AlN(0001) slab in which three of every four top aluminum atoms carry NH<sub>2</sub> and the fourth carries NH<sub>3</sub>, Mo(C6H6)2 adsorbed, 1.00 nm² surface unit cell, gas-phase pressure of 10 Pa by transition-state theory on HSE06-D3(BJ)//r²SCAN+rVV10 (remark: not checked against measurements; a structure isn't fully relaxed; the polar slab has an unscreened field) → log10 of the equilibrium fractional coverage by the intact molecule at 250 °C, ignoring reactions -7.3
HfO<sub>2</sub> (amorphous, bare surface), MoCl5 adsorbed on a full inhibitor layer of aniline (bound by aniline → C6H6N* + H*; 1.7 per nm²), less one molecule per cell,, 1.19 nm² surface unit cell, gas-phase pressure of 10 Pa by transition-state theory on HSE06-D3(BJ)//r²SCAN+rVV10 (remark: not checked against measurements; one patch of a glass that a learned potential made; the reference layer relaxed to a lower form; with estimated vibrations) → log10 of the equilibrium fractional coverage by the intact molecule at 400 °C, ignoring reactions 0.0
non-crystalline Al<sub>2</sub>O<sub>3</sub> with 7.2 surface OH groups per square nanometer, phenylphosphonic acid adsorbed, 1.11 nm² surface unit cell, gas-phase pressure of 10 Pa by transition-state theory on ωB97M-V//r²SCAN+rVV10 (remark: not checked against measurements; includes a surface proton's move; one patch of a glass that a learned potential made; the slab has a lower form) → log10 of the equilibrium fractional coverage by the intact molecule at 250 °C, ignoring reactions 0.0
amorphous SiO2 with 4.1 F per nm², MoCl5 adsorbed, 1.45 nm² cell, gas at 10 Pa by transition-state theory on r²SCAN+rVV10 (remark: not checked against measurements; one patch of a glass that a learned potential made; the slab has a lower form) → log10 of the equilibrium fractional coverage by the intact molecule at 250 °C, ignoring reactions -7.7
bare (100) face of TiN, Mo(C6H6)2 adsorbed on a full inhibitor layer of acetic acid (bound by AcOH → C2H3O2* + ½ H2; 5.6 per nm²), less one molecule per cell,, 1.78 nm² surface unit cell, gas-phase pressure of 10 Pa by transition-state theory on rev-vdW-DF2//r²SCAN+rVV10 (remark: not checked against measurements; a structure isn't fully relaxed; with estimated vibrations) → log10 of the equilibrium fractional coverage by the intact molecule at 250 °C, ignoring reactions -5.1
bare Cu(111) surface, tetrakis(tert-butoxo)hafnium adsorbed on a full inhibitor layer of 3-hexyne (bound by hexyne → C6H9* + ½ H2; 2.7 per nm²), 1.48 nm² surface unit cell, gas-phase pressure of 10 Pa by transition-state theory on r²SCAN+rVV10 (remark: not checked against measurements; the inhibitors move aside, over an unknown barrier; with estimated vibrations) → log10 of the equilibrium fractional coverage by the intact molecule at 250 °C, ignoring reactions -7.8
bare W(110), tetrakis(dimethylamido)hafnium adsorbed on a full inhibitor layer of butyl(dimethylamino)dimethylsilane (bound by SiMe2(nBu)(NMe2) → SiC8H20N* + ½ H2; 2.0 per nm²), less one molecule per cell,, 1.48 nm² cell, gas at 10 Pa by transition-state theory on rev-vdW-DF2//r²SCAN+rVV10 (remark: not checked against measurements; with estimated vibrations) → log10 of the equilibrium fractional coverage by the intact molecule at 250 °C, ignoring reactions -9.2
bare Pt(111) surface, tricarbonyl(trimethylenemethane)ruthenium adsorbed on a full inhibitor layer of bis(dimethylamino)dimethylsilane (bound by SiMe2(NMe2)2 → SiC6H17N2* + ½ H2; 1.2 per nm²), less one molecule per cell,, 1.67 nm² surface unit cell, gas-phase pressure of 10 Pa by transition-state theory on r²SCAN+rVV10 (remark: not checked against measurements; with estimated vibrations) → log10 of the equilibrium fractional coverage by the intact molecule at 250 °C, ignoring reactions 0.0
amorphous Si<sub>3</sub>N<sub>4</sub> with 4.3×10¹⁴ cm⁻² NH<sub>2</sub> and 4.3×10¹⁴ cm⁻² NH, Si3H8 adsorbed, 1.16 nm² surface unit cell, gas-phase pressure of 10 Pa by transition-state theory on optB88-vdW//r²SCAN+rVV10 (remark: not checked against measurements; one patch of a glass that a learned potential made; the slab has a lower form) → log10 of the equilibrium fractional coverage by the intact molecule at 250 °C, ignoring reactions -7.0
bare Mo(110) surface, bis(diethylamino)silane adsorbed, 1.12 nm² surface unit cell, gas-phase pressure of 10 Pa by transition-state theory on rev-vdW-DF2//r²SCAN+rVV10 (remark: this method missed its lab check on desorption; crowded by its periodic images) → log10 of the equilibrium fractional coverage by the intact molecule at 250 °C, ignoring reactions 0.0
bare Ru(0001) surface, NH3 adsorbed on a full inhibitor layer of butanethiol (bound by BuSH → C4H9S* + ½ H2; 5.7 per nm²), 1.57 nm² surface unit cell, gas-phase pressure of 10 Pa by transition-state theory on r²SCAN+rVV10 (remark: this method missed its lab check on layers' densities and losses; includes a rearrangement of the surface) → log10 of the equilibrium fractional coverage by the intact molecule at 250 °C, ignoring reactions -12.0
Si(100)-(2×1), with one H on each dimer atom, dimethylbis(methylcyclopentadienyl)hafnium adsorbed, 1.18 nm² cell, gas at 10 Pa by transition-state theory on rev-vdW-DF2//r²SCAN+rVV10 (remark: not checked against measurements; crowded by its periodic images) → log10 of the equilibrium fractional coverage by the intact molecule at 250 °C, ignoring reactions -9.0
bare Co(0001) surface, 3-hexyne adsorbed, 0.84 nm² surface unit cell, gas-phase pressure of 10 Pa by transition-state theory on r²SCAN+rVV10 → log10 of the equilibrium fractional coverage by the intact molecule at 250 °C, ignoring reactions 0.0
a-MoO<sub>3</sub> with 4.1 OH/nm² (Mo native oxide model), tetrakis(dimethylamido)hafnium adsorbed on a full inhibitor layer of ethanol (bound by EtOH + OH* → C2H5O* + H2O; 3.4 per nm²), 1.46 nm² surface unit cell, gas-phase pressure of 10 Pa by transition-state theory on r²SCAN+rVV10 (remark: not checked against measurements; one patch of a glass that a learned potential made; with estimated vibrations) → log10 of the equilibrium fractional coverage by the intact molecule at 250 °C, ignoring reactions -0.1